{"compound": "the gas-phase oxidative addition Ir(CH2CHCH2)(CO)2 + CH4 → IrH(CH2CHCH2)(CH3)(CO)2", "method": "PBE0-D3(BJ)//ωB97X-D3(BJ)", "remark": "the same calculation in ωB97M-V missed its lab check on transition metals' reaction enthalpies", "ΔH of reaction at 298 K [kJ/mol]": 46.4}
{"compound": "metathesis reaction TaF5 + GeH4 → TaHF4 + GeH3F in the gas phase", "method": "PW6B95-D3(BJ)//ωB97X-D3(BJ)", "remark": "not checked against measurements", "ΔH of reaction at 298 K [kJ/mol]": 115.5}
{"compound": "bimolecular oxidative-addition reaction between PtCl2(CO)(g) and Cl2(g) producing PtCl4(CO)(g)", "method": "CCSD(T)//ωB97X-D3(BJ)", "remark": "the same calculation in ωB97M-V missed its lab check on transition metals' reaction enthalpies", "ΔH of reaction at 298 K [kJ/mol]": -53.1}
{"compound": "protonolysis reaction Ta(CH3O)Br4(g) + CH3OH(g) → Ta(CH3O)2Br3(g) + HBr(g)", "method": "ωB97M-V//ωB97X-D3(BJ)", "remark": "this method missed its lab check on transition metals' reaction enthalpies", "ΔH of reaction at 298 K [kJ/mol]": -37.1, "Gibbs free energy of the products relative to the reactants at 100 °C and 1 bar [kJ/mol]": -27.3, "Gibbs free energy of the products relative to the reactants at 200 °C and 1 bar [kJ/mol]": -24.6, "Gibbs free energy of the products relative to the reactants at 300 °C and 1 bar [kJ/mol]": -22.0, "Gibbs free energy of the products relative to the reactants at 400 °C and 1 bar [kJ/mol]": -19.5}
{"compound": "gas-phase abstraction NbH3Cp2 + CH3 → NbH2Cp2 + CH4", "method": "PW6B95-D3(BJ)//ωB97X-D3(BJ)", "remark": "the same calculation in ωB97M-V missed its lab check on transition metals' reaction enthalpies", "ΔH of reaction at 298 K [kJ/mol]": -185.8}
{"compound": "gas-phase insertion pathway from WCl5 + GeH2 to W(GeH2Cl)Cl4", "method": "PBE0-D3(BJ)//ωB97X-D3(BJ)", "remark": "the same calculation in ωB97M-V missed its lab check on transition metals' reaction enthalpies; strong spin-orbit coupling is left out; the bond is only partly broken in the product", "ΔH of reaction at 298 K [kJ/mol]": -195.5}
{"compound": "gas-phase insertion pathway from W(CH3)6 + SiH2 to W(SiH2CH3)(CH3)5", "method": "r2SCAN-D4//ωB97X-D3(BJ)", "remark": "the same calculation in ωB97M-V missed its lab check on transition metals' reaction enthalpies", "ΔH of reaction at 298 K [kJ/mol]": -296.1}
{"compound": "gas-phase formation of Ti(SiCl3)Cl3 and SiCl3CH3 from Ti(CH3)Cl3 and Si2Cl6 by silylation", "method": "ωB97M-V//ωB97X-D3(BJ)", "remark": "not checked against measurements", "ΔH of reaction at 298 K [kJ/mol]": -27.2, "Gibbs free energy of the products relative to the reactants at 100 °C and 1 bar [kJ/mol]": -27.1, "Gibbs free energy of the products relative to the reactants at 200 °C and 1 bar [kJ/mol]": -26.4, "Gibbs free energy of the products relative to the reactants at 300 °C and 1 bar [kJ/mol]": -25.6, "Gibbs free energy of the products relative to the reactants at 400 °C and 1 bar [kJ/mol]": -24.6}
{"compound": "protonolysis reaction HfCl4 + HN(CH3)2 → Hf(N(CH3)2)Cl3 + HCl in the gas phase", "method": "CCSD(T)//ωB97X-D3(BJ)", "remark": "the same calculation in ωB97M-V missed its lab check on transition metals' reaction enthalpies", "ΔH of reaction at 298 K [kJ/mol]": 56.7}
{"compound": "protonolysis reaction TiBr2I2(g) + HI(g) → TiBrI3(g) + HBr(g)", "method": "PW6B95-D3(BJ)//ωB97X-D3(BJ)", "remark": "the same calculation in ωB97M-V missed its lab check on transition metals' reaction enthalpies", "ΔH of reaction at 298 K [kJ/mol]": 8.3}
{"compound": "the gas-phase ligand exchange Ta(CH3)3I2 + Al(CH3)3 → Ta(CH3)4I + Al(CH3)2I", "method": "r2SCAN-D4//ωB97X-D3(BJ)", "remark": "not checked against measurements", "ΔH of reaction at 298 K [kJ/mol]": 7.1}
{"compound": "gas-phase reaction NiCl2 + NH3 → NiCl(NH2) + HCl", "method": "CCSD(T)//PBE0-D3(BJ)", "remark": "not checked against measurements; the program warned about an electronic state; a large T1 diagnostic", "enthalpy change of the reaction at 298 K [kJ/mol]": 78.1}
{"compound": "gas-phase protolysis NbCp(CO)4 + HCl → NbCl(CO)4 + CpH", "method": "PW6B95-D3(BJ)//ωB97X-D3(BJ)", "remark": "the same calculation in ωB97M-V missed its lab check on transition metals' reaction enthalpies", "ΔH of reaction at 298 K [kJ/mol]": 109.9}
{"compound": "gas-phase formation of Sn(SiCl3)Cl3 and SiCl4 from SnCl4 and Si2Cl6 by silylation", "method": "PW6B95-D3(BJ)//ωB97X-D3(BJ)", "remark": "not checked against measurements", "ΔH of reaction at 298 K [kJ/mol]": -41.5}
{"compound": "the gas-phase oxidative addition MoI4 + CH4 → MoH(CH3)I4", "method": "PBE0-D3(BJ)//ωB97X-D3(BJ)", "remark": "the same calculation in ωB97M-V missed its lab check on transition metals' reaction enthalpies", "ΔH of reaction at 298 K [kJ/mol]": 191.1}
{"compound": "protonolysis reaction W(CH3)5(NH2)(g) + NH3(g) → W(CH3)4(NH2)2(g) + CH4(g)", "method": "PW6B95-D3(BJ)//ωB97X-D3(BJ)", "remark": "the same calculation in ωB97M-V missed its lab check on transition metals' reaction enthalpies", "ΔH of reaction at 298 K [kJ/mol]": -99.8}
{"compound": "metathesis reaction SiH2Br2 + AlH3 → SiH3Br + AlH2Br in the gas phase", "method": "PW6B95-D3(BJ)//ωB97X-D3(BJ)", "remark": "not checked against measurements", "ΔH of reaction at 298 K [kJ/mol]": -74.7}
{"compound": "gas-phase ligand exchange SiF4 + Al(N(CH3)2)3 → SiF3N(CH3)2 + Al(N(CH3)2)2F", "method": "PBE0-D3(BJ)//ωB97X-D3(BJ)", "remark": "not checked against measurements", "ΔH of reaction at 298 K [kJ/mol]": -40.2}
{"compound": "protonolysis reaction WOF4(g) + H2O2(g) → WO(OOH)F3(g) + HF(g)", "method": "CCSD(T)//ωB97X-D3(BJ)", "remark": "the same calculation in ωB97M-V missed its lab check on transition metals' reaction enthalpies", "ΔH of reaction at 298 K [kJ/mol]": 3.2}
{"compound": "gas-phase abstraction Ru(MeCp)2 + H → Ru(cyclo[C(CH2)CHCHCHCH])(MeCp) + H2", "method": "r2SCAN-D4//ωB97X-D3(BJ)", "remark": "the same calculation in ωB97M-V missed its lab check on transition metals' reaction enthalpies", "ΔH of reaction at 298 K [kJ/mol]": -64.2}
{"compound": "protonolysis reaction ZrCl2F2(g) + HF(g) → ZrClF3(g) + HCl(g)", "method": "r2SCAN-D4//ωB97X-D3(BJ)", "remark": "the same calculation in ωB97M-V missed its lab check on transition metals' reaction enthalpies", "ΔH of reaction at 298 K [kJ/mol]": -25.3}
{"compound": "metathesis reaction SiCl3CH3 + Al(CH3)3 → SiCl2(CH3)2 + Al(CH3)2Cl in the gas phase", "method": "ωB97M-V//ωB97X-D3(BJ)", "remark": "not checked against measurements", "ΔH of reaction at 298 K [kJ/mol]": -88.8, "Gibbs free energy of the products relative to the reactants at 100 °C and 1 bar [kJ/mol]": -91.2, "Gibbs free energy of the products relative to the reactants at 200 °C and 1 bar [kJ/mol]": -92.1, "Gibbs free energy of the products relative to the reactants at 300 °C and 1 bar [kJ/mol]": -93.1, "Gibbs free energy of the products relative to the reactants at 400 °C and 1 bar [kJ/mol]": -94.1}
{"compound": "bimolecular oxidative-addition reaction between Ni(CO)3(g) and SiHCl3(g) producing NiH(SiCl3)(CO)3(g)", "method": "PBE0-D3(BJ)//ωB97X-D3(BJ)", "remark": "the same calculation in ωB97M-V missed its lab check on transition metals' reaction enthalpies; the bond is only partly broken in the product", "ΔH of reaction at 298 K [kJ/mol]": -29.9}
{"compound": "bimolecular oxidative-addition reaction between PtCl2(CO)(g) and SiHCl3(g) producing PtH(SiCl3)Cl2(CO)(g)", "method": "PBE0-D3(BJ)//ωB97X-D3(BJ)", "remark": "the same calculation in ωB97M-V missed its lab check on transition metals' reaction enthalpies; a species has a lower, rearranged form", "ΔH of reaction at 298 K [kJ/mol]": -116.9}
{"compound": "metathesis reaction SiH2I2 + TiCl4 → SiHClI2 + TiHCl3 in the gas phase", "method": "PW6B95-D3(BJ)//ωB97X-D3(BJ)", "remark": "not checked against measurements", "ΔH of reaction at 298 K [kJ/mol]": 84.6}
{"compound": "gas-phase protolysis Cu(iPr-amd) + (CH3)3CNH2 → Cu((CH3)3CNH) + HiPr-amd", "system": "HiPr-amd: N,N'-diisopropylacetamidine, iPr-amd: N,N'-diisopropylacetamidinate", "method": "PBE0-D3(BJ)//ωB97X-D3(BJ)", "remark": "the same calculation in ωB97M-V missed its lab check on transition metals' reaction enthalpies", "ΔH of reaction at 298 K [kJ/mol]": 65.0}
{"compound": "protonolysis reaction WBr4F(g) + HF(g) → WBr3F2(g) + HBr(g)", "method": "PBE0-D3(BJ)//ωB97X-D3(BJ)", "remark": "the same calculation in ωB97M-V missed its lab check on transition metals' reaction enthalpies; strong spin-orbit coupling is left out", "ΔH of reaction at 298 K [kJ/mol]": -6.3}
{"compound": "protonolysis reaction Al(C2H5)2(CH3O)(g) + CH3OH(g) → Al(C2H5)(CH3O)2(g) + C2H6(g)", "method": "r2SCAN-D4//ωB97X-D3(BJ)", "ΔH of reaction at 298 K [kJ/mol]": -151.0}
{"compound": "the gas-phase reaction CH3CH2NCH2 → CH2NCH2 + CH3", "method": "r2SCAN-D4//PBE0-D3(BJ)", "remark": "not checked against measurements", "molar reaction enthalpy at 298 K [kJ/mol]": 281.6}
{"compound": "the gas-phase protolysis Nb(CH3)3Cl2 + N2H4 → Nb(NH2NH)(CH3)2Cl2 + CH4", "method": "ωB97M-V//ωB97X-D3(BJ)", "remark": "this method missed its lab check on transition metals' reaction enthalpies", "ΔH of reaction at 298 K [kJ/mol]": -157.9, "Gibbs free energy of the products relative to the reactants at 100 °C and 1 bar [kJ/mol]": -144.9, "Gibbs free energy of the products relative to the reactants at 200 °C and 1 bar [kJ/mol]": -142.4, "Gibbs free energy of the products relative to the reactants at 300 °C and 1 bar [kJ/mol]": -139.9, "Gibbs free energy of the products relative to the reactants at 400 °C and 1 bar [kJ/mol]": -137.5}
{"compound": "gas-phase insertion pathway from Sn(CH3)4 + SiF2 to Sn(SiF2CH3)(CH3)3", "method": "ωB97M-V//ωB97X-D3(BJ)", "ΔH of reaction at 298 K [kJ/mol]": -161.9, "Gibbs free energy of the products relative to the reactants at 100 °C and 1 bar [kJ/mol]": -106.0, "Gibbs free energy of the products relative to the reactants at 200 °C and 1 bar [kJ/mol]": -90.3, "Gibbs free energy of the products relative to the reactants at 300 °C and 1 bar [kJ/mol]": -74.5, "Gibbs free energy of the products relative to the reactants at 400 °C and 1 bar [kJ/mol]": -58.9}
{"compound": "gas-phase abstraction MoCp2Cl2 + SiH3 → MoCp2Cl + SiH3Cl", "method": "ωB97M-V//ωB97X-D3(BJ)", "remark": "this method missed its lab check on transition metals' reaction enthalpies", "ΔH of reaction at 298 K [kJ/mol]": -180.7, "Gibbs free energy of the products relative to the reactants at 100 °C and 1 bar [kJ/mol]": -180.6, "Gibbs free energy of the products relative to the reactants at 200 °C and 1 bar [kJ/mol]": -180.3, "Gibbs free energy of the products relative to the reactants at 300 °C and 1 bar [kJ/mol]": -180.0, "Gibbs free energy of the products relative to the reactants at 400 °C and 1 bar [kJ/mol]": -179.6}